We ran PBE on La3LuO6 (P3m1, trigonal) and found that its calculated band gap is 3.8 eV. When the (100) surface of PbSrNb2O6 (I-42m) (8.6 Å film) is calculated with r²SCAN (remark: doubtful: it includes the strain energy of another functional's geometry), the surface energy is 1.2 J/m². We ran PBEsol on V_O (q = 0) (site 2 of 6) in beta′-MoO3 (molybdenum-rich, 32 atoms/cell) and found that its defect formation energy is 0.8 eV. When Cd3Ga2O8Sn (Cm, monoclinic) is calculated with LDA, the calculated widest gap near the Fermi level is 0.545 eV and the calculated gap between filled and empty levels is 0.545 eV. We ran LDA on the face-centered cubic Sn (110) surface (6.8 Å thin film) and found that its density of states within about 0.2 eV of the Fermi level is 0.410 states/eV per atom. We ran PBEsol on the NaS2Y (11-20) surface (R-3m, rhombohedral) (9.8 Å thin film) and found that its ionization potential is 4.7 eV. When CoFeNi (P2/m, monoclinic) is calculated with SevenNet-l3i5 (machine-learned potential), the energy of formation is 0.0 eV per atom. When a (111)-oriented surface of atokite (Pd3Sn) (11.5 Å thin film) is calculated with CHGNet 0.3.0 (machine-learned potential), the surface energy is 0.6 J/m². When a 2D sheet of ordered MoSe0.5S1.5 is calculated with Stillinger-Weber (force field) (remark: doubtful: the cell and its end members may not have kept one structure), the energy of mixing from MoS2 and MoSe2 as such sheets is 10.29 meV/atom. We ran PBEsol on ordered Sn0.125Ge0.125Si0.75O2 (Immm, orthorhombic) and found that its mean electron mass is 0.39 electron masses. When the ferroelectric LiNbO3 (11-20) surface (R3c, rhombohedral) (7.6 Å thin film) is calculated with PBEsol (remark: doubtful: it includes the strain energy of another functional's geometry), the surface energy is 1.3 J/m². When the marcasite-type OsP2 (010) surface (8.8 Å thin film) is calculated with r²SCAN, the mean distance to the nearest neighbour is 2.248 Å, the distance between the film's outermost nuclei is 7.505 Å and the shortest distance between two atoms is 2.211 Å. When AsGaInN (P3m1, trigonal) is calculated with r²SCAN, the density of states within about 0.4 eV of the Fermi level is 0.270 states/eV per atom. We ran PBEsol on Pb_Y in CaNa3Se4Y (P-43m, cubic) (substituted fraction x = 1/4) and found that its lattice constant a is 6.502 Å, its mean distance from the doped site to its 4 nearest neighbours is 2.870 Å and its change in volume per atom is 0.970 %. When the ordered Ga0.4Al0.6P0.6As0.4 (010) surface (Cm, monoclinic) (5.9 Å thin film) is calculated with PET-OMAD-S (machine-learned potential), the surface energy is 0.9 J/m². We ran PBE on the InP (110) surface (6.3 Å thin film) and found that its surface energy is 0.6 J/m². When the (110) surface of InP (F-43m) is measured, the surface energy is 0.86 J/m² (single crystal, (110) face, indentation bend fracture). When the (010) surface of Ag2CuSn (P21/m) (9.3 Å film) is calculated with r²SCAN (remark: doubtful: it includes the strain energy of another functional's geometry), the surface energy is 0.8 J/m². We ran PBE+D3(BJ) on ordered Cd0.5Zn0.5Cl2 (C2/m, monoclinic) and found that its mean electron mass is 0.37 electron masses. When GaHg2Pb2Pt (R-3m, rhombohedral) is calculated with PBE, the lowest optical phonon at the zone centre (negative if imaginary) is 26.82 cm⁻¹. We ran AM05 on cubic perovskite Br3CdCs and found that its mean electron mass is 0.13 electron masses. When a 2D sheet of Ge4H (F substitution at the outermost H sites) is calculated with HSE06, the electron affinity is 6.7 eV. We ran PBEsol on Sb_Mg (site 2 of 3) in Al2Mg3O6 (R3m, rhombohedral) (substituted fraction x = 1/12) and found that its calculated widest gap near the Fermi level is 1.707 eV and its calculated gap between filled and empty levels is 0.000 eV. When the ordered Ta0.5Nb0.5C (11-20) surface (R-3m, rhombohedral) (6.3 Å thin film) is calculated with WC, the work function is 3.9 eV. We ran PBE on the Co6Ge6Zr (10-11) surface (P6/mmm, hexagonal) (7.6 Å thin film) and found that its calculated band gap is 0.0 eV.